DFT results

Within r2SCANh, In$_2$GeS$_4$ (space group C2/m) is found to have an E$_f$ of -0.6 eV per atom.